Formula & System & Theory & Remark & Thermochemical threshold energy at 0 K [eV] \\
\hline
gas-phase DEA reaction HfBr$_2$ + e⁻ → HfBr + Br⁻ & - & ωB97M-V//ωB97X-D3(BJ) & not checked against measurements; spin-contaminated & 1.30 \\
gas-phase dissociative ionization e⁻ + AlH2(NEtMe2) → AlH2 + NEtMe2⁺ + 2 e⁻ & - & r²SCAN-D4//ωB97X-D3(BJ) & not checked against measurements & 8.56 \\
gas-phase dissociative ionization e⁻ + TiCl2(OEt) → TiCl(OEt)⁺ + Cl + 2 e⁻ & - & r²SCAN-D4//ωB97X-D3(BJ) & not checked against measurements & 11.83 \\
the gas-phase dissociative ionization e⁻ + Ta(NMe2)3 → Ta(NMe2)2 + NMe2⁺ + 2 e⁻ & - & ωB97M-V//ωB97X-D3(BJ) & not checked against measurements; a ground state's spin is unsure; the ion is taken intact, though it has a lower isomer & 12.49 \\
NH$_2$⁻ formation from SiCl$_2$(NH$_2$) by gas-phase DEA with loss of neutral SiCl$_2$ & - & PBE0-D3(BJ)//ωB97X-D3(BJ) & not checked against measurements & 2.29 \\
CN⁺ + H + 2e⁻ channel in electron ionization of gaseous HCN & parent molecule: hydrogen cyanide & B2GP-PLYP-D3(BJ)//ωB97X-D3(BJ) & this method's mean absolute error is over its lab check's limit & 19.52 \\
the gas-phase dissociative ionization e⁻ + CaH2 → CaH + H⁺ + 2 e⁻ & - & CCSD(T)//ωB97X-D3(BJ) & not checked against measurements & 16.20 \\
gas-phase dissociative ionization e⁻ + MeCH=NH → CH3CHN⁺ (rearranged) + H + 2 e⁻ & parent molecule: ethanimine & r²SCAN-D4//ωB97X-D3(BJ) & - & 10.21 \\
dissociative electron attachment to gas-phase GeOCl yielding GeCl⁻ + O & - & r²SCAN-D4//ωB97X-D3(BJ) & not checked against measurements & 2.89 \\
gas-phase ion-pair formation e⁻ + Htfac → tfac⁺ (rearranged) + H⁻ + e⁻ & parent molecule: trifluoroacetylacetone (enol), tfac: the neutral radical of the trifluoroacetylacetonato ligand & B2GP-PLYP-D3(BJ)//ωB97X-D3(BJ) & not checked against measurements & 12.43 \\
gas-phase dissociative electron attachment e⁻ + SiF(NMe2)3 → Si(NMe2)3 + F⁻ & - & PBE0-D3(BJ)//ωB97X-D3(BJ) & not checked against measurements & 3.52 \\
dissociative electron attachment to gas-phase IrH$_2$F$_2$ yielding IrH$_2$F⁻ + F & - & CCSD(T)//ωB97X-D3(BJ) & not checked against measurements & 1.74 \\
the gas-phase dissociative electron attachment e⁻ + InMe(NEtMe) → InMe⁻ + NEtMe & - & ωB97M-V//ωB97X-D3(BJ) & not checked against measurements & 0.92 \\
electron ionization of gaseous WOF$_4$(AsH$_3$) with neutral loss of WOF$_4$ to leave AsH$_3$⁺ and 2 free electrons & - & PBE0-D3(BJ)//ωB97X-D3(BJ) & not checked against measurements & 10.06 \\
the gas-phase dissociative electron attachment e⁻ + MgI2 → MgI⁻ + I & - & r²SCAN-D4//ωB97X-D3(BJ) & not checked against measurements & 1.78 \\
the gas-phase dissociative ionization e⁻ + Ag(PMe3) → Ag + PMe3⁺ + 2 e⁻ & - & CCSD(T)//ωB97X-D3(BJ) & not checked against measurements & 8.37 \\